Simulation summary

compound	case	method	remark	result
S_N at the 180° (101̄0) domain wall in wurtzite AlN	IDB* (zigzag) domain wall, total defect charge q = +1, one per 93 Å² of wall area	r²SCAN on r²SCAN+rVV10 geometries	not checked against measurements; a deeper place may be missing; uncorrected for its images' field, which can attract the wall	Eb to the domain wall (positive if attractive) 0.078 eV
F_N at the 180° (101̄0) domain wall in wurtzite GaN	IDB* (zigzag) domain wall, total defect charge q = +2, one per 99 Å² of wall area	LDA on r²SCAN+rVV10 geometries	not checked against measurements; uncorrected for its images' field, which can attract the wall	Eb to the domain wall (positive if attractive) 0.362 eV; magnitude of ΔE between the domains on either side of the wall 0.000 eV
Sc in place of Al paired with O in place of N at the 180° domain wall on (10-10) in wurtzite AlN	the zigzag inversion boundary IDB*, charge +1, defect at (0.333, 0.667, 0) and (0.667, 0.333, 0) of the non-polar parent's cell, one defect per 93 Å² of wall	HSE06 on r²SCAN+rVV10 geometries	not checked against measurements; uncorrected for its images' field, which can attract the wall	Eb to the domain wall (positive if attractive) 0.106 eV; magnitude of ΔE between the domains on either side of the wall 0.000 eV
a proton bound to N at the 180° domain wall on (11-20) in wurtzite AlN	the armchair inversion boundary, charge +1, one defect per 107 Å² of wall	HSE06 on r²SCAN+rVV10 geometries	not checked against measurements; the defect partly reverses its neighbours; uncorrected for its images' field, which can attract the wall	Eb to the domain wall (positive if attractive) 0.442 eV; magnitude of ΔE between the domains on either side of the wall 0.000 eV